Calculated properties

[HSE06 at r2SCAN's lattice] zinc-blende CdTe (F-43m), Na on Cd's site next to interstitial H, charge 0, C3v symmetry: length of the H–Te bond at the defect center in a supercell of 64 lattice sites with single-k-point sampling = 1.661 Å, ⟨d(Na–Te)⟩ (defect Na, 3 neighbors, 64-site cell, 1 k-point) = 2.977 Å